DFT results

* Cd3 K1 Rh1 (#74): r2SCAN ρ_calc 5.74 g/cm³, energy relative to competing phases 27 meV per atom, E_coh per atom 2.03 eV/atom, N(E_F) 0.29 per eV per atom
* Fe1 Ga1 Mn4 (#12): r2SCAN+rVV10 elongation of the equilibrium crystal shape 1.05, flatness of the Wulff polyhedron 1.01, mean specific surface energy of the Wulff polyhedron 2.083 J/m2, formation energy ΔE_f for a 5 nm crystallite 0.091 eV/atom, sphericity of the equilibrium crystal shape 0.95
* SrAl2Te2Se2 (Cccm), (011) surface: r2SCAN+rVV10 specific surface energy 0.31 J/m2
* Fe3 Mg4 O48 P16 Sr1 (#2): r2SCAN+U bulk elastic modulus 63 GPa
* Hf5 N1 Si3 (#193), interstitial O: r2SCAN M_tot(host cell + one O atom) − M_tot(host cell) 0.00 μB
* Co2 Ge4 Tb3 (#12): r2SCAN formation enthalpy -0.74 eV/atom
* Al2 C1 S1(110) surface (#33): r2SCAN (remark: may be polar) specific surface energy 1.44 J/m2
* ordered Ta₀.₂Nb₀.₈C (#71), neutral C vacancy: r2SCAN with the RPA's correction RPA-corrected E_f(V_C) 0.26 eV
* Mo31 O48 Te1 (#146): r2SCAN+U V/N 12.1 Å³ per atom
* Al1 Cu1 S1 Te1(010) surface (#9): HSE06, as a correction to r2SCAN+rVV10 HSE06 ionization potential 5.92 eV, HSE06 electron affinity of the most stable surface 3.41 eV
* Ge1 Hf3 O8 (#121): HSE06 theoretical E_g^dir 6.56 eV, theoretical band gap including spin-orbit coupling 6.35 eV
* Mn1 O4 Pr1 (#141): r2SCAN+rVV10 ρ_calc 4.99 g/cm³, energy relative to competing phases -19 meV per atom
* Co2 S6 Ta9 (#189): PBEsol bulk elastic modulus 139 GPa
* Hf1 Ir4 Sc3 (#123): r2SCAN magnetic moment 0.00 μB/atom
* Hg1 I2 O2 Pb2 (#12): HSE06 theoretical E_g^dir 2.87 eV
* Co1 F8 Na6(111) surface (#225): r2SCAN specific surface energy 0.82 J/m2